formula; space group; method; result
Na8SnSb4; Fd-3m; r²SCAN+rVV10; "V_zz at the Sn nucleus 0.00 ×10²¹ V/m²; V_zz at the Sb nucleus 33.0 ×10²¹ V/m²; Sb-site field-gradient asymmetry parameter 0.00; magnitude of the Sb quadrupole coupling constant 433 MHz; frequency of the uppermost Sb NQR line 130 MHz"
Ba2Pd2Ga; Immm; r²SCAN; "L* 76; a* value 0.00; CIELAB b* 10; CIELAB chroma C* 10"